DFT results

H interstitial in amorphous In-Ga-Zn-O (In:Ga:Zn = 4:1:1), mean over samples, Fermi level at the conduction band minimum, against ½H$_{2}$ by HSE06 (remark: a learned potential made the glass; the activation energy is too high, to judge by measurements) → E$_{f}$ + E$_{m}$ (lowest formation energy, long-range migration barrier), q = +1 -0.09 eV
AlCTi$_{2}$ (space group No. 194), F bound to the C vacancy, F coordinated by 6 Ti by RPBE on rescaled r²SCAN geometries (remark: not checked against measurements) → binding energy of interstitial fluorine to the vacancy excluding ZPE (positive for attraction) 1.17 eV, zero-point-corrected vacancy binding energy E$_{bind}$ of interstitial F (ZPE from r2SCAN, positive when binding is favorable) 1.15 eV
a-GaZnO (Ga:Zn = 1:1), Ga atom (bonded to 5 O; 3.04 Å from the defect) at an O vacancy holding two H (charge +2; as one H on metal and a hydroxyl; the missing O was bonded to 1 Ga and 2 Zn; nearest metals Ga at 1.7 Å, Zn at 2.1 Å, Zn at 2.1 Å, Zn at 2.9 Å and Zn at 3.8 Å) by LAK on r²SCAN geometries (remark: such values missed their lab check; a learned potential made the glass) → ⁷¹Ga NMR quadrupolar coupling parameter C_Q 7.4 MHz
C on O's site with added F near the interface of amorphous HfO2 on amorphous In2O3, 2.3 Å into the amorphous In2O3 from interface 1 by HSE06 (remark: one site in one model; includes a wider rearrangement of the stack; a lower state of another sort isn't counted; an unsure charge correction; not checked against measurements) → binding energy of F relative to interstitial F at 5.8 Å into the amorphous In$_{2}$O$_{3}$, positive for bound, E$_{F}$ at the a-In$_{2}$O$_{3}$ VBM 0.61 eV, E$_{bind}$ (> 0 if bound) relative to interstitial F 5.8 Å into amorphous In$_{2}$O$_{3}$, E$_{F}$ at mid-gap (a-In$_{2}$O$_{3}$) 0.61 eV, energy to release F to an interstitial site 5.8 Å into amorphous In$_{2}$O$_{3}$, Fermi level at the CBM of amorphous In$_{2}$O$_{3}$ 0.61 eV
α-Ga$_{2}$O$_{3}$:Ce (R-3c) with Ce_Ga on 3.12% of Ga sites, 1.3×10²¹ cm⁻³, periodically repeated neutral dopants, lattice constants fixed at the undoped r2SCAN values, no SOC by r2SCAN (remark: not checked against measurements; dopant states pin the Fermi level, so the carrier count is an estimate; the valence band edge is ill-defined) → computed majority-spin in-gap impurity band centroid above the valence band edge 0.15 eV, computed energy of the in-gap impurity band bottom in the majority-spin channel with respect to the valence band edge 0.01 eV, computed top of the majority-spin in-gap impurity band relative to the VBM 0.25 eV, in-gap impurity band filling (majority spin) 100 %, projection of the spin-up (majority) in-gap impurity band onto the Ce atom 7 %, total projected weight on Ce's neighbors of the in-gap impurity states in the majority spin channel 43 %
hydroxylated (101) face of α-cristobalite SiO$_{2}$ with 4.9 OH nm⁻² present as single silanols, band of the O-H stretch of OH bonded to Si (one mode per cell) at the reacting site before the step O-MoOCl3* + H2O → O-MoOCl2(OH)* + HCl (earlier: MoOCl4 binds at O-H and loses Cl as HCl), supercell cross-section 1.6 nm² by PBEsol (remark: not checked against measurements; rough, from few k-points) → total in-plane IR intensity per cell (both components added) 170 km/mol
gaseous MoCl(NCMe)⁻, quintet, rearranged, anion of: (acetonitrile)chloromolybdenum by PBE0-D3(BJ)//ωB97X-D3(BJ) (remark: the singlet is spin-contaminated, so the true gap may differ much) → relative electronic energy of the singlet (quintet = 0) 0.82 eV
bare Ru(10-10), ordered monolayer of the carboxylic acid C5H10O2 (R-COOH → RCOO* + ½ H2, R = butyl), 4.36 molecules per nm², 1 per cell by optB88-vdW on rev-vdW-DF2 geometries (remark: not checked against measurements) → grafting energy per molecule from the vapour onto the ungrafted surface (favourable when negative) -2.29 eV
amorphous In-Ga-Zn-O (In:Ga:Zn = 2:1:3), O atom (neighbours Zn at 1.92 Å (which has 4 O), Zn at 1.97 Å (4 O), In at 2.19 Å (5 O), In at 2.20 Å (6 O); 2.67 Å from the defect) at an O vacancy holding one H (charge +1; as H on metal; the missing O was bonded to 2 In and 2 Zn; nearest metals Zn at 2.0 Å, In at 2.1 Å, In at 2.4 Å, Zn at 2.5 Å and Zn at 3.5 Å) by r2SCAN (remark: not checked against measurements; a learned potential made the glass; without the cell's charged background, about 0.2 eV higher per unit of positive charge; with the core hole its sign may differ) → ΔE$_{B}$(O 1s, initial state) with respect to the pristine-film O average 0.62 eV, O 1s binding energy shift without final-state effects, relative to the same atom in the absence of the defect 0.55 eV
sapphire (alumina), zinc-for-aluminum substitution paired with a gallium-for-aluminum substitution, charge 0, spin 1/2, about C1 symmetry, nucleus: Zn with 5 O at 1.91 to 2.16 Å, part of the defect, 2.26 Å from the atom with the most spin by HSE06 (remark: HSE06, which gave the structure, may spread the hole too far; the isotropic part lacks core polarization) → ⁶⁷Zn isotropic hyperfine interaction A$_{iso}$ -33.8 MHz, Zn-67 anisotropic HFCC A$_{dip}$ (A∥ = A$_{iso}$ + 2A_dip) 8.29 MHz
Ta(NMe2)5 adsorbed on GaN(0001), with NH2 on three in four of the top Ga atoms and NH3 on the rest, molecular adsorbate, areal density 0.95 nm⁻² by r²SCAN+rVV10 (remark: the slab has an unscreened polarization field) → adsorption-induced deformation energy of the surface 0.00 eV, adsorbate deformation energy 0.05 eV, interaction energy between the distorted adsorbate and distorted surface -0.81 eV, nonlocal vdW term of the adsorption energy -0.66 eV
the reaction Hf(N(CH3)2)3* → Hf(N(CH3)2)2* + N(CH3)2* on Hf/N-terminated HfN(100) by RPBE//rev-vdW-DF2 → E$_{TS}$ − E$_{IS}$, with the adsorbed reactant as initial state 0.90 eV